r2SCAN+rVV10 predicts that (La, Al) co-substituted perovskite SrTiO₃ (1 La on Sr sites and 1 Al on Ti sites per 4 formula units) (most stable candidate in the search, -2% biaxially strained (001) layer with P2 symmetry) (remark: not checked against measurements; for one orientation of the dopants) has a strain energy relative to the stress-free cell of 35.2 meV per formula unit and a mean in-plane stress (positive if tensile) of -6.0 GPa.
DFT (r2SCAN) gives 3C-SiC (F-43m) with Bi on 0.926% of the Si sites (4.5×10²⁰ cm⁻³) (periodic array of neutral dopants, at the undoped r2SCAN lattice, no spin-orbit coupling) (remark: not checked against measurements) a band velocity relative to the undoped band's (corrected for the array's band folding, at the Fermi surface) of 0.99, a spectral weight kept by the unfolded band (at the Fermi surface) of 99 %, a share of the band on Bi (at the Fermi surface) of 1.9 % and a share of the band on the replaced atom before doping (at the Fermi surface) of 0.6 %.
RPBE + harmonic transition-state theory on rescaled rev-vdW-DF2 geometries and vibrations gives N out-diffusion at the Ta(110) surface (areal density 1.6 N atoms/nm², from the strongest binding site no more than 2.15 Å below the surface to the strongest one on it) a log10 of the rate constant in s⁻¹ (200 °C) of 5.8, a log10 of the rate constant in s⁻¹ (300 °C) of 7.1 and a log10 of the rate constant in s⁻¹ (400 °C) of 8.0.
PBEsol ΔSCF on r2SCAN+rVV10 geometries gives a Si atom (bonded to H and 3 C) of intact adsorbed SiHMe3 on bare TiN(100) (coverage 0.86 per nm²) (remark: its lab check passed, but had no case like this; the hole is probably overscreened in this small cell) a core-level Si 2p3/2 binding energy (from the Fermi level, calibrated to one measured line) of 101.88 eV.
transition-state theory on r2SCAN on r2SCAN+rVV10 geometries predicts that one HF molecule in Si₃₂C₁₆O₄₈H₃₂ supercell representing OSG (SiCOH) with one CH₂ bridge per three oxygen bridges (remark: not checked against measurements; the glass is a bond-switching model; uncertain by an order of magnitude or more; a real film may be far more permeable) has a log10 of the permeability in mol/(m s Pa) (dilute gas, 200 °C, median over 5 cells) of -14.9 and a log10 of the permeability in mol/(m s Pa) (dilute gas, 400 °C, median over 5 cells) of -14.9.
scalar-relativistic CCSD(T) predicts that an isolated neutral Ni–Te atom pair (state: lowest found, energy reference: free atoms) (remark: not checked against measurements) has an interaction energy (0.3 Å apart) of 8992.4 eV, an interaction energy (0.5 Å apart) of 2160.0 eV, an interaction energy (0.6 Å apart) of 1157.8 eV, an interaction energy (0.9 Å apart) of 257.7 eV, an interaction energy (1 Å apart) of 157.8 eV and an interaction energy (1.1 Å apart) of 96.68 eV.
DFT-PBEsol gives wurtzite GaN with Zn on 16.7% of the cation sites and Ti on 16.7% of the cation sites (stress-free, one quasi-random Ga32Zn8Ti8N48 cell) (remark: the same calculation in r2SCAN+rVV10 missed its lab check) an optical permittivity perpendicular to c of 6.77 and an optical permittivity along c of 7.07.
TASK gives a Ga vacancy near the interface of Al2O3 on GaN(0001) (4.2 Å deep in GaN from interface 2, the N-polar (000-1) face of GaN in contact with Al₂O₃, 4-fold N coordinated) (remark: one site in one model; the defect moves or rebonds away from this site; includes a wider rearrangement of the stack; not converged with the cell's size; a broken-symmetry spin state; the same calculation in HSE06 missed its lab check) an effective correlation energy U (charge +2) of -0.48 eV and an effective correlation energy U (charge +1) of -0.18 eV.
hybrid DFT (HSE06) predicts that O-site H (H_O) in a low-density amorphous InGaZnO₄ model (5.24 g/cm³) (site average, EF at the conduction-band edge, referenced to ½O₂ and ½H₂) (remark: a learned potential made the glass; not checked against measurements; some of its traps are shallow in r2SCAN, and may ionise in a larger cell) has a formation energy (charge -1) of 4.21 eV.
HISS predicts that a Si dangling bond (backed by three N) with added H near the interface of SiO2 on Si3N4 (model 2) (a-Si₃N₄ side of interface 2, d = 2.4 Å) (remark: one site in one model; a lower structure may be missing; not checked against measurements) has a passivation reaction energy (negative if exothermic) exchanging atoms with H2 molecules (Fermi level at mid-gap of amorphous Si3N4) of -1.88 eV.
optB88-vdW//r2SCAN+rVV10 gives the reaction Hf(NEtMe)4 → Hf(NEtMe)3* + NEtMe* (Hf(NEtMe)4 = tetrakis(ethylmethylamido)hafnium) at a full inhibitor layer of (dimethylamino)trimethylsilane (bound by SiMe3(NMe2) → SiC5H14N* + ½ H2; 1.9 per nm²) on bare Ru(0001) (1.57 nm² cell) (remark: not checked against measurements; the inhibitors move aside, over an unknown barrier) a reaction energy (from the separated reactants to the adsorbed products) of 0.86 eV.
r2SCAN-D4//PBE0-D3(BJ) gives the gas-phase reaction HfCp2(OMe)2 → HfCp2(OMe) + OMe (remark: not checked against measurements) a bond dissociation enthalpy at 298 K of 394.7 kJ/mol.